Ba<sub>4</sub>FO<sub>3</sub> in #221; SevenNet-0 (machine-learned potential); frequency of the lowest Γ-point optical mode (negative values denote imaginary frequencies) 63.20 cm^-1
CoGeLiNi in #216; HISS; near-Fermi-level density of states (DOS, window half-width ≈ 0.4 eV) 0.291 states/eV per atom; E<sub>mix</sub> (ref. LiCo<sub>2</sub>Ge and LiNi<sub>2</sub>Ge, both Fm-3m) 7.353 meV per atom